First-principles data

* Ta2AlC in P63/mmc, no. 194, Cl bound to the Ta vacancy, Cl with 3 Al and 1 Ta neighbors: DFT (r2SCAN) shortest Cl-Al distance 2.34 Å, shortest Cl-Ta distance 2.61 Å, distance of Cl from the nearest ideal Ta site (a vacated one) 1.78 Å